Simulation summary

palladium dioxide in R-3m was studied in r2SCAN+rVV10, where its theoretical Eg equals 1.35 eV.

Within r2SCAN meta-GGA, F5HfLi in C2/c is found to have an effective mass of electrons of 3.40 m₀.

MgO3Pt in Cmcm was studied in r2SCAN shifted to the HSE06 gap, where its lowest photon energy with direct absorption coefficient α_dir ≥ 1 μm⁻¹ equals 3.70 eV, its theoretical optical absorption onset relative to Eg equals 0.38 eV, its lowest photon energy with direct absorption coefficient α_dir ≥ 10 μm⁻¹ equals 3.85 eV, its direct absorption coefficient at 589 nm equals 0.00 per μm and its ideal solar conversion efficiency of a 0.5 micron thick PV cell without phonon-assisted absorption equals 0.6 %.

Co5CuHf6 in Immm was studied in r2SCAN + spin-orbit coupling, where its μ_orb of Cu (spins ∥ a) equals 0.010 Bohr magnetons and its mL(Cu) with spins along the c direction equals 0.012 Bohr magnetons.

Within r2SCAN meta-GGA, Sr2MnO4 in I4/mmm is found to have an average on-site plus induced spin moment μs per Mn of 2.95 Bohr magnetons.

BaMg2O7Ti2 in Imm2 was studied in r2SCAN meta-GGA, where its c-axis hole mass mh,c equals 1.1 m₀ and its hole effective mass along the a axis equals 1.4 m₀.

Ba2Cd3In in Cm was studied in r2SCAN meta-GGA, where its absorption cross section per unit volume of a small sphere in water from 400 to 700 nm equals 21 μm²/μm³ and its absorption cross section per unit volume of a small sphere in water from 700 to 1350 nm equals 5.9 μm²/μm³.

Within r2SCAN + spin-orbit coupling, C13H12Cl2N4OPb in P-1 is found to have a r2SCAN Eg w/ SOC of 2.35 eV.

Within r2SCAN+rVV10, Cl6InTl2Y in R3 is found to have an electron mass m* in the basal (ab) plane of 4.2 m₀ and an effective electron mass in the c direction of 0.59 m₀.

Within r2SCAN meta-GGA, Cu7AlSe8 in C2 is found to have a mean Cu Bader volume of 14.3 Å3, a mean Al Bader volume of 6.4 Å3 and a mean Se Bader volume of 27.7 Å3.

Al7Bi4CrO18 in P2 was studied in r2SCAN+U, where its elastic stiffness constant C11 equals 181 GPa, its elastic stiffness constant C12 equals 62.3 GPa, its elastic stiffness constant C13 equals 88.1 GPa, its elastic stiffness constant C22 equals 253 GPa, its elastic stiffness constant C23 equals 69.6 GPa and its elastic stiffness constant C33 equals 206 GPa.

Within r2SCAN+rVV10, AgBr8NpTl2 in P2/m is found to have an E_form of -1.01 eV atom⁻¹.

Within r2SCAN+rVV10, S4SnTi in P2/m is found to have a compression modulus of 37 GPa.

Within r2SCAN meta-GGA, As3C3Mo2Nb4 in C2/c is found to have a niobium 4d occupation number per atom of 4.1, a centroid of the occupied Nb 4d PDOS (EF = 0) of -3.85 eV, a molybdenum 4d occupation number per atom of 5.1, a centroid of the occupied Mo 4d PDOS (EF = 0) of -3.65 eV, a carbon 2p occupation number per atom of 3.2 and a centroid of the occupied C 2p PDOS (EF = 0) of -5.00 eV.

Within HSE06 hybrid DFT, Au2NbS4V in P-6m2 is found to have a theoretical lowest direct bandgap of 0.53 eV.

zinc orthoborate in P-1 was studied in r2SCAN meta-GGA, where its E_form equals -2.08 eV atom⁻¹.